Calculated properties

low-density a-InGaZnO<sub>4</sub> model with ρ = 5.24 g·cm⁻³, O atom (bonded to 1 In and 2 Ga; 3.14 Å from the defect) at interstitial H (charge +1; as a hydroxyl; nearest metals In at 2.6 Å, In at 2.7 Å, Ga at 3.0 Å, Ga at 3.1 Å and Zn at 3.1 Å)
functional: HSE06 on r2SCAN geometries
remark: such values missed their lab check; a learned potential made the glass
¹⁷O quadrupolar coupling constant C_Q: 5.17 MHz